First-principles data

compound, space group, case, functional, remark, E − E(C222 ordering) [meV/atom]
Ca2Al3Ga5, Amm2, -, PET-OMAD-S (machine-learned potential), -, 62.51
In2Ga3AlAs6, P1, C2 order with 43% unlike pairs, r2SCAN, -, -1.280
orthorhombic Au2PdNi3Ta2, "Ibam, #72", "Ibam ordered phase, 50% dissimilar pairs", HISS, doubtful: it includes the strain energy of another functional's geometry, -11.17
orthorhombic Hg2CdMg2Te5, "F222, #22", -, r2SCAN, -, -2.870
triclinic Nb2TaSi6, "P1, #1", -, vdW-DF-cx, doubtful: it includes the strain energy of another functional's geometry, 0.046
monoclinic ordered MnAl1.5Ga1.5, "P2/m, #10", -, HISS, doubtful: it includes the strain energy of another functional's geometry, 5.966
Lu2Co3NiSi4, I212121, -, BEEF-vdW, doubtful: it includes the strain energy of another functional's geometry, 2.428